Task: estimate the LAK on r²SCAN geometries result for an In atom (bonded to 5 O; 2.67 Å from the defect) at interstitial H (charge +1; as a hydroxyl; nearest metals Zn at 2.4 Å, In at 2.5 Å, In at 2.7 Å, In at 2.7 Å and Zn at 3.6 Å) in a-InGaZnO4 at a low density of 5.24 g/cm³ (remark: such values missed their lab check, which had only other elements; a learned potential made the glass).
Answer: quadrupole coupling C_Q of ¹¹⁵In 171 MHz